First-principles data

With RPBE at r2SCAN's lattice, we obtain for C on Si's site next to interstitial H in alpha-quartz SiO2 [P3221] (charge -1, C1 symmetry, local vibrational mode: the 2nd highest of 6, a bend or wag of H across its bond to C) a harmonic frequency of 1466 cm^-1.
Calculations on the band of the symmetric N-C stretch of CH3 bonded to N (mixed with the rock of CH3 bonded to N; one mode per cell) at the reacting site after the step N-H* + SiMe3(NMe2) → N-SiMe2(NMe2)* + CH4 on β-Si3N4(0001) (NH2: 6.0 nm⁻², NH: 6.0 nm⁻²) (slab model with a cell area of 1.5 nm²) with rev-vdW-DF2 (remark: such values missed their lab check in r2SCAN+rVV10; the product may have lower forms) yield a harmonic vibrational frequency of 960 cm^-1.
Calculations on the F-Ge pair (F_{i}–Ge_{Si}) in Si (charge +1, C1 but nearly Cs symmetry, local vibrational mode: the only one, an asymmetric Si-F-Si stretch) with RPBE at r2SCAN's lattice yield a harmonic wavenumber for a supercell of 64 lattice sites with single-k-point sampling of 560 cm^-1.
Calculations on the O-N pair (O_{P}–N_{P}) in InP (charge 0, Cs symmetry, local vibrational mode: the 3rd highest of 6, mainly a stretch of In-N) with r2SCAN yield a harmonic frequency of 400 cm^-1, a harmonic wavenumber for a supercell of 64 lattice sites with single-k-point sampling of 401 cm^-1, a harmonic LVM frequency with the defect's ¹⁶O replaced by ¹⁸O of 400 cm^-1 and a harmonic vibrational frequency with the defect's ¹⁴N replaced by ¹⁵N of 388 cm^-1.
Calculations on the band of the O-H stretch of weakly hydrogen-bonded OH bonded to Hf (the lower in wavenumber of 2 such; one mode per cell) at the reacting site after the step O-H* + HfI4 → O-HfI3* + HI on hydroxylated (-111) face of monoclinic-phase HfO2 with singly coordinated OH at 2.3 nm⁻² and bridging OH at 2.3 nm⁻² (slab model with a cell area of 1.3 nm²) with r2SCAN+rVV10 (remark: such values missed their lab check in r2SCAN+rVV10; the product may have lower forms) yield a harmonic vibrational frequency of 3687 cm^-1 and an ω_harm (D in place of H) of 2684 cm^-1.
Calculations on a loss peak (mostly the O-H stretch of hydrogen-bonded OH bonded to two Al and Hf; the higher in wavenumber of 2 such) in the infrared difference spectrum (after less before, reacting groups only, field normal to the surface, 20 cm-1 line width) of the step O-H* + O-HfCl3* → (O)2HfCl2* + HCl (earlier: HfCl4 binds at O-H and loses Cl as HCl) on hydroxyl-terminated α-Al2O3(0001) (15.3 μ-OH/nm²) (slab model with a cell area of 1.4 nm²) with r2SCAN+rVV10 (remark: such values missed their lab check in r2SCAN+rVV10; the product may have lower forms) yield a harmonic vibrational frequency of 3402 cm^-1.
With HSE06 at r2SCAN's lattice, we obtain for the C-B pair (C_{i}–B_{C}) in 4H-SiC (4H polytype, charge -1, Cs symmetry, local vibrational mode: the 2nd highest of 3 found about its light atoms) a harmonic frequency of 1072 cm^-1.